First-principles data

1. Co1 Fe11 (P$\bar{6}$m2): SevenNet-l3i5 (machine-learned potential) Voigt–Reuss–Hill shear modulus 104.2 GPa, Young's modulus (Voigt–Reuss–Hill average) 260.7 GPa, C11 346.9 GPa, C12 181.6 GPa, C13 44.14 GPa, C33 351.9 GPa
2. Au2 Co1 La5 (Pbam), (010)-oriented surface, 18.6 Å film: HSE E$_{vac}$ − E$_F$ 2.62 eV
3. Co2 Mo1 Ti3 (P4/mmm), (101)-oriented surface, 11.4 Å film: r²SCAN E$_{vac}$ − E$_F$ 4.12 eV
4. Al3 Ce1 Ni2 (P6/mmm), neutral Ce vacancy (V$_{Ce}$), 36-atom cell, from the pure elements: DFT-LDA (remark: doubtful: it includes the strain energy of another functional's geometry) defect formation energy 4.78 eV
5. Al2 Ga3 P3 Sb2 (R3m), (11$\bar{2}$0)-oriented surface, 6.1 Å film: HISS+SOC calculated band-gap energy 0.97 eV
6. Rb3NiO2, (100) film, about 9 Å thick, with K for the outermost Rb: HSE calculated band-gap energy 0.96 eV
7. Mg8ScPt6 (R-3), neutral C interstitial, 30-atom cell, from the pure elements: r²SCAN defect formation energy 2.49 eV
8. Fe1 Pd1 Pt4 (P4/mmm): GGA-PBEsol unit-cell parameter a 2.723 Å, c lattice constant 11.65 Å, density 18.12 g/cm3, mean nearest-neighbour distance 2.674 Å, minimum interatomic distance 2.625 Å
9. PbZrF$_6$ (lead hexafluorozirconate) (Cmme), (110)-oriented surface, 6.2 Å film: vdW-DF-C09 (remark: doubtful: it includes the strain energy of another functional's geometry) surface energy γ 0.52 J/m^2
10. Mn5 P8 Sc4 Ti6 Zr1 (Cmm2): GGA-PBEsol net magnetization 0.27 μB/atom
11. P1 Se2 Sr4 (Cmcm), As substituting for P (As$_{P}$), 1 in 6: PET-OMAD-S (machine-learned potential) substitutional energy -0.27 eV
12. Cd2 Dy1 (P6/mmm), (11$\bar{2}$0)-oriented surface, 7.4 Å film: GGA-PBEsol mean nearest-neighbour distance 2.985 Å, slab thickness d between the centres of the outermost atoms 5.047 Å, minimum interatomic distance 2.840 Å
13. HfGe$_2$ (hafnium digermanide) (P6$_2$22), (0001)-oriented surface, 16.3 Å film: HSEsol calculated band-gap energy 0.00 eV [experiment: bulk HfGe2 (Cmcm): band gap 0 eV (a metal, no gap)]
14. LaNiO6At (P312), Ba substituting for La, 1 in 6: HSE (remark: doubtful: it includes the strain energy of another functional's geometry) substitutional energy 3.30 eV
15. Au1 Nb3 (Pm$\bar{3}$n), In substituting for Au (In$_{Au}$), 1 in 8: r²SCAN average DOS within approximately ±0.4 eV of the Fermi level 1.119 states/eV per atom
16. Fe1 Mo2 Ni1 Ti12 (Cmmm): BEEF-vdW (remark: doubtful: it includes the strain energy of another functional's geometry) mixing energy relative to Ti$_6$MoFe and Ti$_6$MoNi in the I4/mmm structure -5.118 meV/atom